Computed values

formula	symmetry	case	functional	remark	result
AlRh	Pm-3m, cubic	vacancy-mediated K diffusion, substitutional on the Rh site, paired with V_Rh	DFT-r2SCAN	not checked against measurements; an upper bound; activation energies built on it missed their lab check	migration barrier (in all three dimensions) 3.32 eV; top of the highest hop in which the guest moves (above the lowest guest-vacancy pair) 0.50 eV
wurtzite AlN	-	Be-Sc pair (Be_Al–Sc_Al), charge +1, spin 1, about C1 symmetry, nucleus: Al with 4 N at 1.87 to 1.89 Å, 1.89 Å from the atom with the most spin	r2SCAN on HSE06 geometries	the isotropic part lacks core polarization	isotropic ²⁷Al hyperfine coupling a -13.6 MHz; axial ²⁷Al hyperfine coupling b (A∥ = a + 2b) 0.40 MHz
the reaction Co(cyclo[C(CHCH3)CHCHCHCH])(EtCp)* → Co(EtCp)* + cyclo[C(CHCH3)CHCHCHCH]* on Al/Co-terminated CoAl(110)	-	-	harmonic transition-state theory on optB88-vdW//rev-vdW-DF2	the same calculation in rev-vdW-DF2 missed its lab check on barriers; no saddle, as the path falls straight to the products	log10 of the forward rate constant in s⁻¹ (200 °C) 12.0; log10 of the forward rate constant in s⁻¹ (300 °C) 12.2; log10 of the forward rate constant in s⁻¹ (400 °C) 12.4; log10 of the backward rate constant in s⁻¹ (300 °C, per site at unit coverages) 0.5
rutile TiO2	-	Pd-on-Ti substitution, charge -2, spin 1, about D2h symmetry, nucleus: Ti with 6 O at 1.86 to 2.00 Å, 3.57 Å from the atom with the most spin, mean of 4 alike	DFT-HSE06	hardly checked against measurements for such a metal; much of the isotropic part may be the PAW potential's error; the orbital term is left out, and may be large	isotropic ⁴⁷Ti hyperfine coupling a 0.83 MHz
F substituting for one Ru atom at a depth of 2.3 Å in Ru(10-11)	-	-	rev-vdW-DF2	this method missed its lab check on pure metals	substitution energy (F taken from gaseous HF minus ½ H2, Ru returned to solid Ru) 4.44 eV; segregation energy (from the like site 4.4 Å deep, negative if this site is favored) -0.01 eV
the gas-phase dissociative electron attachment e⁻ + BF3(PMe3) → BF3⁻ + PMe3	-	-	CCSD(T)//ωB97X-D3(BJ)	not checked against measurements	thermochemical threshold energy at 0 K 1.26 eV
amorphous oxide with a metal composition of In:Ga:Zn = 3:2:1	-	O atom (bonded to 2 In and 2 Ga at 1.88 to 2.45 Å), undefected host, quenched structure no. 4	HSE06 on r2SCAN geometries	such values missed their lab check; a learned potential made the glass	quadrupole coupling C_Q of ¹⁷O 2.72 MHz
initially unpassivated cubic TaN(100) with hydrogen adsorbed to an areal density of 20.8 atoms/nm²	-	reaction 1/2 H2(g) → H(surface), periodic surface cell, 0.77 nm² in area	rev-vdW-DF2//r2SCAN+rVV10	not checked against measurements; a rebuilt layer, which a real surface needn't reach; r2SCAN+rVV10's magnetism here may be an artefact; the slab may be too thin; the starting surface has a lower form	mean reaction energy (from zero up to this coverage) -0.37 eV; mean reaction energy (from 15.6 per nm² up to this coverage) -0.52 eV
thermal ALD of Ni2Al3 on Al-terminated Ni2Al3(10-11) from NiCp2, then Al(CH3)3, then H2	-	doses: 10 Pa for 2 s then 100 Pa for 10 s then 100 Pa for 10 s, with 5 s purges	a mean-field microkinetic model on r2SCAN+rVV10//rev-vdW-DF2 (worse than guessing on published processes)	this model missed its lab check; the model has no sink for the precursor's carbon, so any that stays limits growth; no growth of Ni2Al3, with solid C favoured; that may be false, as this functional puts deposition too far uphill; the co-reactant alone keeps depositing its own metal	net Al growth per cycle (300 °C) 0.77 atoms/nm²; net Ni growth per cycle (300 °C) 0.00 atoms/nm²
gaseous TaO(OH)(OtBu)2⁺	-	doublet, cation of: bis(tert-butoxo)(hydroxo)oxotantalum	ωB97X-D3(BJ)	-	shortest Ta-O distance (center to ligand) 1.810 Å; longest Ta-O distance (center to ligand) 1.921 Å; smallest O-Ta-O angle 105 degrees; largest O-Ta-O angle 113 degrees
α-Al2O3	-	Ga-Cu pair (Ga_Al–Cu_i), charge +1, atom: Ga with 6 O at 1.87 to 2.12 Å, part of the defect	PBEsol ΔSCF on r2SCAN geometries	such values missed their lab check, which had only other elements	core-level Ga 2p binding-energy shift (relative to Ga on Al's site at charge 0) 0.57 eV
beta-Ga2O3	C2/m, monoclinic	Ca-vacancy pair (Ca_Ga–Va_Ga), on Ga bonded to 4 O at 1.84 Å on average and Ga bonded to 6 O at 2.00 Å on average, magnetization 0 μB per cell at charge -2 and 1 μB per cell at charge -3, not the lowest-energy form at charge -2	HISS + one-dimensional multiphonon theory with HSE06 coupling	one charge is never the lowest (negative U); may be a broken-symmetry spin state; the pair isn't bound at some charges; an unsure charge correction; the carrier's state changes on the way, so the curve is extrapolated; from an extrapolated curve; such values missed their lab check badly, and real capture can be far faster	direct multiphonon capture cross-section at 300 K (electron capture at charge -2) 7.6e-23 cm²
inward transport of atomic nitrogen at the TaSi2 (10-12) facet terminated by silicon	-	adsorbed nitrogen at 4.9 atoms per nm² (5 per cell), only the most loosely bound atom leaving the adlayer, from its most favorable surface site to its most favorable site at most 2.15 Å below the surface	rev-vdW-DF2	not checked against measurements	overall barrier (without zero-point energy) 0.96 eV; zero-point correction to the barrier -0.02 eV; rate prefactor (300 °C) 8.8e+12 s⁻¹
ferroelectric orthorhombic HfO2	-	Y-Zr pair (Y_Hf–Zr_Hf), charge +1, spin 1, about C1 symmetry, nucleus: Hf with 7 O at 2.02 to 2.18 Å, 2.18 Å from the atom with the most spin	DFT-HSE06	the electron may be partly the host's own; the isotropic part lacks core polarization	isotropic ¹⁷⁷Hf hyperfine coupling a -14.6 MHz; axial ¹⁷⁷Hf hyperfine coupling b (A∥ = a + 2b) -0.37 MHz
aqueous GeH2(SiH3)-SiH3 + F⁻ reaction (Ge–Si cleavage, SiGe cluster model)	-	extra explicit H2O: 6, etchant: 1 mol/L, pathway: direct, no adduct	ωB97M-V/SMD//B3LYP-D4	this method missed its lab check	electronic energy of the reactant complex relative to the separated reactants -25.8 kJ/mol; electronic energy of the first intermediate relative to the separated reactants (with the bond broken and a new group on the center) 110.1 kJ/mol; electronic energy of the second intermediate relative to the separated reactants (with the bond broken and a new group on the center) 107.2 kJ/mol; electronic energy of the third transition state relative to the separated reactants (H transfer) 121.8 kJ/mol; electronic energy of the product complex relative to the separated reactants 0.4 kJ/mol
gallium zinc oxide (amorphous, 2 Ga per 1 Zn)	-	O atom (bonded to 2 Ga and 2 Zn; 3.94 Å from the defect) at interstitial H (charge +1; as a hydroxyl; nearest metals Ga at 2.3 Å, Zn at 2.5 Å, Zn at 2.5 Å, Ga at 2.9 Å and Ga at 3.1 Å)	DFT-r2SCAN	not checked against measurements; a learned potential made the glass; without the cell's charged background, about 0.2 eV higher per unit of positive charge; with the core hole its sign may differ	initial-state O 1s binding-energy shift (relative to its element's mean in the defect-free film) 0.46 eV; initial-state O 1s binding-energy shift (relative to the same atom without the defect) 0.09 eV
amorphous In-Ga oxide (In:Ga = 1:5)	-	Ga atom (bonded to 4 O; 3.13 Å from the defect) at an O vacancy (charge 0; the missing O was bonded to 3 Ga; nearest metals Ga at 1.4 Å, Ga at 1.7 Å, Ga at 2.1 Å, Ga at 3.1 Å and Ga at 3.6 Å)	LAK on r2SCAN geometries	such values missed their lab check; a learned potential made the glass	quadrupole coupling C_Q of ⁷¹Ga -15.7 MHz
gaseous SiH2(NEtMe)	-	name: (ethylmethylamido)dihydridosilicon	G0W0@ωB97X-D3(BJ)//ωB97X-D3(BJ)	not checked against measurements	binding energy of occupied level 13 (counted from the highest, with levels of like energy grouped) 16.1 eV; binding energy of occupied level 14 (counted from the highest, with levels of like energy grouped) 17.5 eV; binding energy of occupied level 15 (counted from the highest, with levels of like energy grouped) 17.8 eV; binding energy of occupied level 16 (counted from the highest, with levels of like energy grouped) 20.0 eV; binding energy of occupied level 17 (counted from the highest, with levels of like energy grouped) 22.1 eV; binding energy of occupied level 18 (counted from the highest, with levels of like energy grouped) 24.2 eV
Si(100)-(2×1), with one F on each dimer atom	-	N atom (bonded to 2 C and Hf, and to Si of the surface) of intact adsorbed HfCp(NMe2)3, coverage 0.85 per nm²	PBEsol ΔSCF on r2SCAN+rVV10 geometries	not checked against measurements; partly dissociated, with a bond stretched by over 18%; at best metastable, as a reacted form is lower	core-level N 1s binding-energy shift (relative to N bonded to 2 C and Hf in gaseous HfCp(NMe2)3, a mean over 3 such atoms) 1.93 eV
bixbyite Y2O3	-	Si-H pair (Si_Y–H_i), charge +2, on the Y site with 6 O at 2.25 to 2.33 Å, atom: Y with 6 O at 2.22 to 2.45 Å and 1 H at 2.33 Å, 2.3 Å from the defect	HSE06 ΔSCF on r2SCAN geometries	such values missed their lab check, which had only other elements	core-level Y 3d binding-energy shift (relative to the same site in the perfect crystal) 0.81 eV; core-level Y 3d binding-energy shift (relative to the mean over Y's sites in the perfect crystal) 0.78 eV
galena (PbS)	Fm-3m, cubic	Cl in an interstitial position	r2SCAN+rVV10	-	Bader charge of the Cl atom (defect charge -1) -0.66 e
Cu	Fm-3m	cleavage through a sheet of Zn on Cu sites in the (100) plane, 3.92 Zn per nm² or 1 per 4 primitive cells of the plane, neutral cell, cut between atomic planes 1.79 Å apart	PBEsol on rescaled r2SCAN geometries	not checked against measurements	relaxed work of separation (both faces together) 3.46 J/m²
amorphous HfO2 on amorphous SiO2	-	O atom (bonded to 1 H at 0.99 Å and 2 Hf at 2.19 Å; bonded to the added H; 6.0 Å into the amorphous HfO2 from the other interface) at interstitial H (charge +1; 5.8 Å into the amorphous HfO2 from the interface) in a stack	HSE06 ΔSCF	atoms' shifts narrowly missed their lab check; one small model of the interface	core-level O 1s binding-energy shift (relative to the mean line inside the amorphous HfO2 without the defect) 1.10 eV
O vacancy with 2 added H atoms near the amorphous HfO2/amorphous InGa3Zn2O8 interface	-	0.7 Å deep in a-InGa3Zn2O8, measured from interface 1	HISS	one site in one model; a nearby site is lower; a lower state of another sort isn't counted; a lower structure may be missing; the passivant doesn't stay bonded at the defect; includes a wider rearrangement of the stack; not checked against measurements	binding energy (positive if bound) relative to 2 free H atoms (Fermi level at the VBM of amorphous InGa3Zn2O8) 12.53 eV; binding energy (positive if bound) relative to 2 free H atoms (Fermi level at mid-gap of amorphous InGa3Zn2O8) 8.72 eV
single Cr atom inserted into an amorphous SiN:H network with 20 at.% H	-	mean of per-cell minimum-energy sites	PBEsol on r2SCAN geometries	not checked against measurements; the glass is a bond-switching model; the guest binds to a flaw of the glass in some cells	transition level above valence band (+2/+1) 1.22 eV; transition level above valence band (+1/0) 1.42 eV
monoclinic ZrO2	P2_1/c, monoclinic	N-Sr pair (N_O–Sr_Zr), charge +2, spin 1/2, on the O site with 3 Zr at a mean 2.09 Å, about C1 symmetry, nucleus: O with 1 N at 1.36 Å and 3 Zr at 2.26 to 2.42 Å, 1.36 Å from the atom with the most spin	DFT-HSE06	-	principal ¹⁷O hyperfine value (smallest in size) 7.30 MHz; principal ¹⁷O hyperfine value (middle in size) 9.71 MHz; principal ¹⁷O hyperfine value (largest in size) -58.0 MHz; core-polarization part of the isotropic ¹⁷O hyperfine coupling 15.9 MHz
aqueous reaction of HF with Si(NH2)2(OH)–NHSiH3 (a molecular model of silicon nitride) to cleave the Si–N linkage	-	explicit solvation by 4 further H2O, 1 mol dm⁻³ etchant, by an associative mechanism	ωB97M-V/C-PCM//B3LYP-D4	this method missed its lab check; the change with temperature is unreliable; probably overstates the barrier, as another protonated group would leave first; ωB97M-V's Si-N barriers are far below those from measured etch rates	log10 of the Eyring rate per bond in s⁻¹ (80 °C, 1 mol/L of etchant) 4.2
ScAl3	Pm-3m, cubic	L12 structure, equal triaxial tension	DFT-r2SCAN	past the first instability in r2SCAN	stiffness of the softest long-wavelength acoustic wave (at 12% mean linear strain) 7.6 GPa
SiO2 on Si0.5Ge0.5(001) pseudomorphic to Si	-	Si dangling bond (backed by two Si and one Ge, a centre of the Pb family) near the interface, 0.9 Å into the Si0.5Ge0.5 from interface 1, total charge 0, reaction: Si• + H2O → Si-OH + H	r2SCAN+rVV10	one path at one site in one model; the bonds that change differ from those named; the released atom ends up bonded, not free; may include a change elsewhere in the stack; not checked against measurements	energy of the transition state relative to the neutral dangling bond alone and H2O in the gas 0.49 eV; energy of the final state relative to the neutral dangling bond alone and H2O in the gas -0.64 eV
loss of one H atom from adsorbed CH3OH to the Mo(110) surface, leaving CH3O* and H*, at a (CH3)3CN precoverage of 2.9 per nm²	-	slab area 1.75 × 10⁻¹⁴ cm² per cell	optB88-vdW//rev-vdW-DF2	the same calculation in rev-vdW-DF2 missed its lab check on clean surfaces' barriers	activation barrier from the adsorbed reactant 0.24 eV; reverse activation barrier from the separately adsorbed products 1.89 eV
gaseous RuH(CO)	-	name: carbonylhydridoruthenium	binary-encounter-Bethe (BEB) theory on G0W0 levels//ωB97X-D3(BJ)	not checked against measurements	electron-impact ionization rate coefficient (Maxwellian electrons, kT = 2 eV) 7.4e-16 m³/s; electron-impact ionization rate coefficient (Maxwellian electrons, kT = 3 eV) 4.4e-15 m³/s; electron-impact ionization rate coefficient (Maxwellian electrons, kT = 5 eV) 2.2e-14 m³/s; electron-impact ionization rate coefficient (Maxwellian electrons, kT = 10 eV) 9.1e-14 m³/s
fluorinated wurtzite ZnO(10-10), with 11.9 F per nm²	-	Cl atom (in Cl3Zr; bonded to Zr, and to 2 Zn of the surface) of reacted ZrCl4 (split into Cl3F2Zr (with F2 from the slab, on O and Zn) and Cl (on Zn)), coverage 0.75 per nm²	r2SCAN ΔSCF on r2SCAN+rVV10 geometries	not checked against measurements; the surface is metastable, as it has a lower form; other products may be lower	core-level Cl 2p3/2 binding-energy shift (relative to Cl bonded to Zr in gaseous ZrCl4) -0.14 eV; initial-state part of the Cl 2p3/2 shift (relative to Cl bonded to Zr in gaseous ZrCl4) 1.08 eV; final-state (screening) part of the Cl 2p3/2 shift (relative to Cl bonded to Zr in gaseous ZrCl4) -1.22 eV